First-principles data

Compound	Space group	Method	Maximum local magnetic moment [μB]	Magnetization [T]	Energy change from FM to the most stable non-FM ordering [meV per magnetic atom]
Cs<sub>2</sub>Cr<sub>3</sub>S<sub>4</sub>	Cm, No. 8	r²SCAN+rVV10	3.16	0.00	-191